First-principles data

## orthorhombic Ca3InNSb2 in Immm, no. 71, Te substitutional on Sb (Te_Sb), 1 out of 10
mBEEF results
average DOS within approximately ±0.4 eV of the Fermi level: 0.110 states/eV per atom

## cubic MgFeIr2 in Fm-3m, no. 225
r2SCAN+rVV10 results
average DOS within approximately ±0.4 eV of the Fermi level: 0.490 states/eV per atom
spin polarization around the Fermi energy: 38.77 %
maximum spin magnetic moment on a single atom: 3.378 Bohr magnetons

## La2Rh in R-3m, (11-20) surface, 6.4 Å film
r2SCAN+SOC results
average DOS within approximately ±0.2 eV of the Fermi level: 1.090 states/eV per atom

## monoclinic NbTi2SnS8 in C2, no. 5
rev-vdW-DF2 results
average DOS within approximately ±0.4 eV of the Fermi level: 0.344 states/eV per atom